DFT results

Mg3Pd2Ga (Fd-3m) was studied in r²SCAN, where its energy of formation equals -0.60 eV/atom.
tetragonal Zr2NbRu (#123) was studied in r²SCAN, where its energy of formation equals -0.28 eV/atom.
Within r²SCAN, Sr6Si5N2 (Pmmn) is found to have an energy of formation of -0.74 eV/atom.
Within r2SCAN+rVV10, triclinic KLi2OsBr8 (#2) is found to have an energy of formation of -0.96 eV/atom.
cubic Cu5FeO8 (#216) was studied in r2SCAN+U, where its energy of formation equals -0.92 eV/atom.
Within r2SCAN+U, orthorhombic Bi3CrO7 (#20) is found to have an energy of formation of -1.47 eV/atom.
cubic YbNiCu4 (#216) was studied in r²SCAN, where its energy of formation equals -0.07 eV/atom.
orthorhombic Cs7Au5H2 (#71) was studied in r²SCAN, where its energy of formation equals -0.28 eV/atom.